Simulation summary

| formula | symmetry | system | method | remark | result |
|---|---|---|---|---|---|
| AgCd2CCl | P4/mmm | +2.25% shear strain between [100] and [001] | DFT-PBE | - | elastic strain energy 0.509 meV/atom; τ 0.385 GPa |
| Ta3Ti2C3Si2 | R3m | - | DFT-PBEsol | - | a 3.081 Å; length of lattice vector c 47.03 Å; density 9.417 g cm⁻³; mean NN distance 2.253 Å |
| InN | - | - | PET-OMAD-S (machine-learned potential) | - | lowest q = 0 optical phonon frequency ν_opt (minus sign if imaginary) 79.20 cm^-1 |
| HfO4Zr | P21/c | -0.75% strain applied along the [001] axis | MACE-MPA-0+D3(BJ) (machine-learned potential) | - | lowest q = 0 optical phonon frequency ν_opt (minus sign if imaginary) 84.87 cm^-1 |
| pyrite-type PtP2 | Pa-3 | - | DFT-PBE | - | computed electronic band gap 1.2 eV |
| Al2As6Ga3In | P3m1 | +0.5% biaxial strain parallel to (11-20) | PET-OMAD-S (machine-learned potential) | - | average volume per atom 24 A^3/atom |
| Cu2O7Ta2 | C2 | - | DFT-PBE | - | mean Ta-site bond distance (CN = 4) 1.870 Å |
| GeSi | Pmna | strained +1.5% in shear between [100] and [010] | B3PW91 | - | computed direct gap Eg,dir 1.607 eV |
| Cs2AgSbCl6 double perovskite | Fm-3m | +3.6% shear strain between [110] and [001] | TPSS | doubtful | me* 0.36 m₀ |
| Mo2S3Se | P3m1 | +3% biaxial strain parallel to (0001) | PET-OMAD-S+D3(BJ) (machine-learned potential) | - | average volume per atom 18 A^3/atom |
| CGe2Si2Sn | I-4m2 | - | DFT-r2SCAN | doubtful | D(E) averaged from about 0.2 eV below to about 0.2 eV above EF 0.205 states/eV per atom |
| AsBGaP | R3m | +1.5% strain applied along the [1-100] axis | DFT (LDA) | without LO-TO splitting | highest phonon wavenumber at q = 0 (without LO–TO splitting) 725 cm^-1 |